Computed values

RPBE//r2SCAN+rVV10 gives the etch step Br(g) → Br (on its neighbour Ge), with none of the surface's bonds parted (the first reaction of Br• near the Ge-Ge back bond of (*Ge)GeBr3; once the site has reacted with 2 HBr) on dimer-reconstructed Ge(100)-(2×1) surface with each dimer atom capped by one H (A = 1.28 nm² per surface cell) (remark: r2SCAN+rVV10 missed its lab check on barriers; a barrierless path may exist; a lower path may exist; another bond may react more easily; its electronic state is in doubt; semilocal DFT tends to lower or remove radicals' barriers; the etchant has already bound at the start; the saddle may be that of another motion) a forward activation energy, relative to the initial state (IS) of 0.61 eV.
transition-state theory with Eckart tunneling on ωB97M-V//ωB97X-D3(BJ) gives gas-phase ligand exchange between Ti(CH₃)₂I₂ and Al(CH₃)₃ to form Ti(CH₃)₃I and Al(CH₃)₂I (remark: not checked against measurements; a lower saddle may exist; part of the path wasn't followed, so the barrier may be higher) a log₁₀ reaction probability per collision (100 °C, high-pressure limit) of -9.4, a log₁₀ reaction probability per collision (200 °C, high-pressure limit) of -8.7, a log₁₀ reaction probability per collision (300 °C, high-pressure limit) of -8.3 and a log₁₀ reaction probability per collision (400 °C, high-pressure limit) of -7.9.
r2SCAN gives an ordered alloy with Mg on 1 of 8 Ga sites in GaN in P63mc (wurtzite structure, neutral Ga7MgN8 cell of symmetry P3m1, in tension along [0001], other stresses relaxed) (remark: run without spin, though a magnetic state lies lower at the highest stress; on a k-mesh that may miss the band edges) a calculated energy gap E_g at 12.5% elongation (top of the filled states to bottom of the empty states, vanishing if the solute adds free electrons or holes) of 0.00 eV, a calculated energy gap E_g at 13.6% elongation (top of the filled states to bottom of the empty states, vanishing if the solute adds free electrons or holes) of 0.00 eV and a calculated energy gap E_g at 15% elongation (top of the filled states to bottom of the empty states, vanishing if the solute adds free electrons or holes) of 0.00 eV.
DD-RSH-CAM gives Re on Al's site in rhombohedral LaAlO3 in R-3c a highest stable charge state of 4 e and a lowest stable charge state q of -2 e.
RPBE on r2SCAN+rVV10 geometries gives Y single atom on a free-standing 1H-MoTe₂ monolayer with a single O-for-Te substitution in the top Te layer (remark: not checked against measurements; a trap on the path costs more to leave; from below, a trap on the path costs more to leave; assumes that the spin changes freely) an E_a for penetration of the sheet from above, from the landing site of 1.73 eV and an energy barrier for penetration through the sheet from below, measured from the landing site of 0.29 eV.
RPBE gives an O vacancy near the interface of monoclinic HfO2(001) on amorphous SiO2 (0.5 Å into the monoclinic HfO2 from interface 2, total charge 0, reaction: the O vacancy + H2 → 2 H on its cations) (remark: one path at one site in one model; not checked against measurements) a reverse reaction barrier of 2.23 eV.
r2SCAN predicts that a Ga atom (bonded to 4 O; to 5 O without the defect; 2.07 Å from the defect) at an O vacancy with two H 2.2 and 4.7 Å away (charge +2; as one H on metal and a hydroxyl; the missing O was bonded to 2 In, 1 Ga and 1 Zn; the metals nearest to the vacant site are Zn at 2.0 Å, Ga at 2.1 Å, In at 2.5 Å, In at 2.9 Å and Ga at 3.2 Å) in amorphous InGaZnO_x (In/Ga/Zn molar ratio 1/2/1) (remark: such values missed their lab check; a learned potential made the glass) has a ⁷¹Ga quadrupolar coupling constant C_Q of 13.7 MHz and an EFG asymmetry parameter η of 0.29.
r2SCAN gives Hf on Y's site next to interstitial H in cubic Y2O3 in Ia-3 (charge -1, C1 symmetry, local vibrational mode: the 2nd highest of 3) a kinetic energy distribution (KED) fraction for the H atom in the defect of 0.97 and an angle of the mode eigenvector to a ⟨111⟩ axis at the defect's hydrogen atom of 17 degrees.
r2SCAN+rVV10 gives the band of the C-H stretch of CH bonded to three Si (one mode per cell) at the reacting site after the step PH3(g) → PH2* + H* (at the two atoms of one dimer (bare Si and bare C)) on (2×1) reconstruction of clean Si(001) (A_cell = 2.4 nm²) (remark: not checked against measurements; the product may have lower forms) a per-cell infrared absorption intensity for light polarized normal to the surface of 0.1 km/mol.
r2SCAN+rVV10 predicts that the reaction TiCl3* → TiCl2* + Cl* (further dissociation; following TiCl4 → TiCl3* + Cl*; the grafted Ti is bonded to two O of the surface) on bare (10-10)-oriented wurtzite ZnO substrate (lateral cell area of 1.34 nm²) has a TS bond length of the Ti–Cl bond that is cleaved of 2.66 Å and a lower bound on the imaginary vibrational wavenumber of the transition state of 72 cm-1.
PBEsol gives the band of the rock of CH3 bonded to C (mixed with the twist of CH2 bonded to C and Zn; the higher in wavenumber of 2 such; one mode per cell) at the reacting site after the step O-SiMe3* + ZnEt2 → O-ZnEt* + SiMe3Et (earlier: SiMe3(NMe2) binds at O-H and loses NMe2 as HNMe2) on α-cristobalite SiO₂(101) surface with 4.9 single silanol groups per nm² (A_cell = 1.6 nm²) (remark: not checked against measurements; the product may have lower forms) a per-cell infrared absorption intensity for light polarized normal to the surface of 0.2 km/mol.
HISS gives the hydrogen-fluorine pair (Hᵢ–F_{O}) in ordered Hf₀.₅Zr₀.₅O₂ in Pc, monoclinic (O site, CN = 1 Hf + 2 Zr, ⟨d⟩ = 2.11 Å, M = 1 μB (q = +1) and 0 μB (q = 0), metastable geometry for q = +1) (remark: one charge is never the lowest (negative U); such values missed their lab check) a vertical luminescence energy for conduction-band electron capture, initial defect charge +1 of 1.88 eV and a Franck-Condon photoionization energy for electron release from charge 0 of 5.78 eV.